According to ωB97M-V/C-PCM//B3LYP-D4, Si-Ge bond breaking by HF(aq) in SiGe modeled as a SiH2(OH)-GeH3 cluster (1 M etchant, 3 more waters treated explicitly, associative channel) (remark: this method missed its lab check; in ωB97M-V/SMD it lies below a neighboring minimum, so is no barrier from that side) has a free energy of activation from the separated reactants to the first transition state at 25 °C (Si–F bond formation with 2 hydrogen transfers) of 60.9 kJ/mol and a relative free energy of TS3 (2 H transfers, 25 °C, isolated reactants = 0) of 55.6 kJ/mol.
According to r2SCAN+rVV10//rev-vdW-DF2, the net deposition reaction NbI5 (g) + 13⁄4 Si3H8 (g) -> NbSi2 (s) + 5⁄2 SiH2I2 (g) + 21⁄4 SiH4 (g) (remark: this method missed its lab check, putting depositions too far uphill) has an electronic contribution to the reaction energy of -2.64 eV, a reaction free energy at 200 °C with each gas at 1 bar of -4.34 eV, a reaction free energy at 300 °C with each gas at 1 bar of -4.66 eV and a reaction free energy at 400 °C with each gas at 1 bar of -4.96 eV.
At the r2SCAN+rVV10 level, tetragonal HfO2 in P42/nmc with Si at 6.25% of the cation sites and uncompensated O vacancies at 1.56% of the O sites (unstressed, disorder represented by a single Hf30Si2O63 quasirandom cell) (remark: the tetragonal cell is distorted, and is tetragonal only on average) shows a unit-cell volume per cation site of 32.75 Å³.
At the r2SCAN+rVV10 level, Mo(110) with adsorbed SOCl2 and no other surface species or termination layer (coverage 0.89 per nm², reacted: split into S (on Mo), O (on Mo) and 2 × Cl (on Mo), 1 S-O and 2 S-Cl bonds opened) (remark: this method missed its lab check) shows an E_ads for reactive adsorption from the gas phase (negative if exothermic) of -12.18 eV.
At the transition-state theory on r2SCAN+rVV10 level, bis(ethylcyclopentadienyl)ruthenium adsorbed on a full inhibitor layer of aniline (bound by aniline + OH* → C6H6N* + H2O; 4.2 per nm²), less one molecule per cell, on native copper oxide modeled as Cu2O(100) with 5.6 bridging OH nm⁻² (1.43 nm² supercell, gas pressure 10 Pa) (remark: not checked against measurements; with estimated vibrations) shows a common logarithm of the fraction of sites occupied by the intact molecule at equilibrium at 250 °C, disregarding reactions of -7.4.
At the r2SCAN-D4//ωB97X-D3(BJ) level, the product complex of the gas-phase abstraction TiCl3 + H → TiCl2 + HCl (triplet) (remark: not checked against measurements) shows an enthalpy relative to the separated reactants at 298 K of -22.0 kJ/mol.
At the rev-vdW-DF2 level, CH3CHC(O)CHCHCHC on Ir(111) shows a net charge of the adsorbed species by Bader analysis of -0.72 e, an adsorption-induced work function shift Δφ for a surface area of 1.03 nm² per adsorbate of -1.02 eV and a highest harmonic vibrational frequency of the adsorbate of 3054 cm⁻¹.
At the r2SCAN molecular dynamics level, the recoil ejection of Cl from the surface of initially bare TiN(100), then modified (N replaced by 3 Cl: 1.4 per nm²) (single trajectory, topmost Cl bonded to 1 surface Ti atom and given 4.37 eV of kinetic energy along the outward normal, 0.71 nm² supercell, T = 0 K) (remark: the fragment may still share charge with the slab where its flight was stopped) shows a Cl rise (t = 10.64 fs) of 0.50 Å, a Cl rise (t = 23.6 fs) of 1.03 Å, a Cl rise (t = 39.05 fs) of 1.57 Å, a Cl rise (t = 55.89 fs) of 2.06 Å and a Cl rise (t = 72.73 fs) of 2.50 Å.
According to rev-vdW-DF2, C6* (ring) → C6* (chain) on Ru(0001) (chain-C6: a chain of bare carbon atoms, ring-C6: a ring of bare carbon atoms) (remark: not checked against measurements) has a ΔrE for separately adsorbed species of -0.49 eV.
According to LDA, polar orthorhombic (Pca21) ZrO2 with Y on 12.5% of the cation sites and compensating vacancies on 3.12% of the O sites ((111) layer biaxially strained by 0%, one Zr28Y4O62 quasirandom cell, no configurational averaging) (remark: not checked against measurements; a more distorted form of the stress-free polar phase is lower) has a mean strain-clamped static permittivity, electronic plus ionic of 28.4, a static relative permittivity εr along the film normal at constant strain of 26.9, a mean high-frequency relative permittivity of 5.27, a static dielectric tensor component ε11 at fixed strain, with 1 along the long axis a of 20.7, a static dielectric tensor component ε22 at constant strain of 25.9 and an εcc(0) at fixed strain, c being the polar axis of 38.8.
According to rev-vdW-DF2, Rh(PF3)3* on Al/Rh-terminated RhAl(110) (remark: this method missed its lab check) has a formation energy w.r.t. Rh(s) + HF(g) + PH3(g) + H2(g) of -7.72 eV.
At the LDA level, Hf0.75Zr0.25O2, orthorhombic, space group Pbcn (No. 60) (unstressed, disorder represented by a single Hf24Zr8O64 quasirandom cell) shows a shortest lattice parameter of the pseudocubic cell of 4.907 Å, a second-longest pseudocubic lattice parameter of 5.146 Å and a longest pseudocubic axis of 5.629 Å.
According to PBE0-D3(BJ)//ωB97X-D3(BJ), the gas-phase dissociative electron attachment e⁻ + FeCp(CO)2 → FeCp(CO)⁻ + CO (remark: not checked against measurements) has a minimum energy thermochemically required for the reaction at 0 K of 0.77 eV.
According to optB86b-vdW on r2SCAN geometries, a Ni interstitial in tantalum (Im-3m) (remark: not checked against measurements) has a heat of solution of Ni from bulk nickel of 2.60 eV.
According to DD-RSH-CAM, a C dopant on a S site in 1T-hafnium disulfide (P-3m1) (remark: a charge may not be stable) has a (+2/+1) thermodynamic transition level above the valence band edge of 0.87 eV, a (+2/+1) thermodynamic transition level below the conduction band edge of 1.17 eV, a (+1/0) thermodynamic transition level above the valence band edge of 0.92 eV and a (+1/0) thermodynamic transition level below the conduction band edge of 1.13 eV.
According to transition-state theory on PBEsol, a single Si adatom on Ti(0001) (remark: the same calculation in r2SCAN+rVV10 missed its lab check on barriers; the search for paths was incomplete; a saddle lies slightly off the traced path; the program warned about an electronic state; only a scale, as the barrier is under 3 kT) has an adatom hop rate per path along the easy diffusion direction at 100 °C of 4.3e+11 s⁻¹, an adatom hop rate per path along the easy diffusion direction at 250 °C of 9.2e+11 s⁻¹ and an adatom hop rate per path along the easy diffusion direction at 400 °C of 1.4e+12 s⁻¹.
At the r2SCAN + T-matrix and Boltzmann transport level, a Mo dopant on a C site in 3C-silicon carbide (charge state +2, off-center Mo, free-carrier scattering neglected, defect concentration 1×10²⁰ cm⁻³) (remark: this method missed its lab check on dopants that give free carriers) shows a mean inverse phonon lifetime at 2 THz from the defect mass difference alone of 0.72 ns⁻¹, a mean inverse phonon lifetime at 3 THz from the defect mass difference alone of 5.3 ns⁻¹, a mean inverse phonon lifetime at 4 THz from the defect mass difference alone of 31 ns⁻¹, a mean inverse phonon lifetime at 6 THz from the defect mass difference alone of 360 ns⁻¹, a mean inverse phonon lifetime at 8 THz from the defect mass difference alone of 96 ns⁻¹ and a mean inverse phonon lifetime at 12 THz from the defect mass difference alone of 69 ns⁻¹.
At the transition-state theory on optB88-vdW//r2SCAN+rVV10 level, the reaction W(CO)6 → W(CO)5* + CO at a full inhibitor layer of aniline (bound by aniline + OH* → C6H6N* + H2O; 4.5 per nm²), less one molecule per cell, on non-crystalline Al2O3 with 7.2 surface OH groups per square nanometer (1.11 nm² supercell, gas pressure 10 Pa) (remark: not checked against measurements; from a constrained structure, not a true saddle; one patch of a glass that a learned potential made; the slab has a lower form; with estimated vibrations) shows a log10 k_fwd (k_fwd in s⁻¹, adsorbed reactant) at 250 °C of -13.4.
At the ωB97M-V//ωB97X-D3(BJ) level, the gas-phase dissociative electron attachment e⁻ + GeMe2F → GeMe2⁻ + F (remark: not checked against measurements) shows a minimum energy thermochemically required for the reaction at 0 K of 3.84 eV.
According to PBE0-D3(BJ) on r2SCAN+rVV10 geometries, one NO molecule in hydrogenated amorphous carbon (a-C:H, 36 at.% H, C96H54 cell) (at the minimum-energy site of one simulation cell, centre 2.64 Å from the closest atom of the guest-free glass, closest contact N···H = 2.37 Å) (remark: not checked against measurements; the glass is a bond-switching model; the search can miss sites where the gas takes an electron or reacts) has a dissolution energy (referenced to the free gas, negative if favorable) of -0.26 eV.
According to r2SCAN-D4//ωB97X-D3(BJ), the gas-phase addition Mo((CH3)3CN)2(N(CH3)2)2 + H2O → Mo((CH3)3CNH)((CH3)3CN)(N(CH3)2)2(OH) (remark: not checked against measurements) has a H(products) − H(reactants) at 298 K of -24.3 kJ/mol.
At the r2SCAN+rVV10 level, a P4mm BaTiO3(001) ferroelectric capacitor with RuO2-terminated SrRuO3(001) top and bottom electrodes in short circuit (17 cation planes thick, ending in BaO, cubic perovskite SrRuO3 strained to fit the film, abrupt single-domain model, with La in place of all the outermost cations at its top interface, polarized away from the top interface, planes counted from the interface that the polarization points away from) (remark: not checked against measurements) shows an out-of-plane polar cation–anion displacement in cation layer 13 of 0.11 Å, an out-of-plane polar cation–anion displacement in cation layer 14 of 0.13 Å, an out-of-plane polar cation–anion displacement in cation layer 15 of 0.11 Å, an out-of-plane polar cation–anion displacement in cation layer 16 of 0.12 Å and an out-of-plane polar cation–anion displacement in cation layer 17 of 0.14 Å.
At the PBE0-D3(BJ)//ωB97X-D3(BJ) level, the gas-phase dissociative electron attachment e⁻ + Si(OH)(OMe)3 → Si(OH)(OMe)2 + OCH3⁻ (remark: not checked against measurements) shows a minimum energy thermochemically required for the reaction at 0 K of 3.63 eV.
According to rev-vdW-DF2//r2SCAN+rVV10, the removal of one surface atom as ZrCl4(g) on m-ZrO2(-111), clean before modification, with 1.5 O nm⁻² converted to 2 Cl each (lateral cell area of 1.33 nm²) (remark: not checked against measurements; an upper bound) has an E_rem, lowest value among the sites found, any ligands sourced from the surface of 7.69 eV.